Simulation summary

film of Sn(100) on polar orthorhombic hafnia-structured ZrO2(110)
functional: r2SCAN+rVV10 with HSE06 band edges
Schottky barrier Φ_n: 1.78 eV

Cr on a Ga2AsSb(110) substrate
functional: r2SCAN
areal energy density of the interface: 1.49 J/m2

HfN on a GaAs(001) substrate
functional: r2SCAN
areal energy density of the interface: 0.981 J/m2

film of Nb2AlC(0001) [P6_3/mmc] on Sb2Se3(101) [Pnma]
functional: r2SCAN+rVV10 with HSE06 band edges
remark: this method failed a lab check: a barrier's change between two metals on one substrate
Schottky barrier Φ_n: 0.895 eV
Schottky barrier Φ_p: 0.446 eV

Rb2SnCl6(111) [Fm-3m]/MoTe2(0001) [P6_3/mmc] interface
functional: r2SCAN+rVV10
work of separation: 0.258 J/m2
shortest distance across the interface: 3.91 Å
interfacial dipole energy: -0.188 eV

Zn3TeSe2 in Cc, (010) face
functional: r2SCAN
E_vac − E_VBM: 5.74 eV

CaO
functional: an optimally tuned hybrid
theoretical bandgap energy: 6.37 eV
experimental value: band gap 7.0 eV (NaCl type, approximate value)

P21/m NbSe3(10-1) on P63/mmc NiAs(10-10)
functional: r2SCAN+rVV10
work of separation: 0.419 J/m2
shortest distance across the interface: 2.55 Å
ΔΦ (NbSe3 relative to NiAs): -0.341 eV

CoGa(110) [Pm-3m]/Ag2BaSnSe4(001) [I222] interface, lattice match 2
functional: r2SCAN+rVV10
shortest distance across the interface: 2.34 Å
interfacial dipole energy: 0.119 eV

1L PtTe2 supported on Re(0001)
functional: r2SCAN+rVV10
unrelaxed W_sep: 1.71 J/m2
vertical separation d_z at the interface: 2.55 Å
contact work function: 5.12 eV
vacuum level (VL) shift due to the added sheet: -0.486 eV

ZnSe(100) [F-43m]/PbZrO3(001) [Pbam] interface, lattice match 2
functional: r2SCAN+rVV10
work of separation: 1.09 J/m2
shortest distance across the interface: 1.92 Å
interfacial dipole energy: 0.872 eV

Xe(111) [Fm-3m] on As2S3(010) [P2_1/c]
functional: r2SCAN+rVV10 with HSE06 band edges
VBM of Xe relative to As2S3: -1.76 eV
CBM of Xe relative to As2S3: 2.51 eV

film of Na(110) [Im-3m] on FeBO3(10-14) [R-3c]
functional: r2SCAN+rVV10 with HSE06 band edges
remark: this method failed a lab check: a barrier's change between two metals on one substrate
Schottky barrier Φ_n: 1.03 eV
Schottky barrier Φ_p: 2.70 eV

Im-3m Na(111) on Fm-3m NiSi2(111)
functional: r2SCAN+rVV10
work of separation: 1.36 J/m2
shortest distance across the interface: 2.88 Å
ΔΦ (Na relative to NiSi2): -2.01 eV

I4/mmm In(101) on Pm-3m TaIr3(100), fit 3
functional: r2SCAN+rVV10
work of separation: 3.83 J/m2
shortest distance across the interface: 2.71 Å
ΔΦ (In relative to TaIr3): -0.971 eV

C(0001) [P6_3/mmc]/PdF4(110) [Fdd2] interface
functional: r2SCAN+rVV10
shortest distance across the interface: 2.52 Å
interfacial dipole energy: -4.44 eV